Calculated properties

Calculations on an In atom (neighbours O at 2.06, 2.10, 2.11 and 2.13 Å; nearest metal Zn at 3.21 Å; 4.26 Å from the defect) at an O vacancy (charge +1; the missing O was bonded to 1 Ga and 2 Zn; nearest metals Ga at 1.5 Å, Zn at 2.0 Å, Zn at 2.0 Å, Ga at 2.9 Å and Ga at 3.0 Å) in a-InGaZnO4 obtained at a quenching rate of 3 K ps⁻¹ with LAK on r2SCAN geometries (remark: a learned potential made the glass; this form is never the stable one in HSE06) yield a net s spin on the atom (in its PAW sphere) of 0.005 electrons, a net p spin on the atom (in its PAW sphere) of 0.001 electrons and a net d spin on the atom (in its PAW sphere) of 0.001 electrons.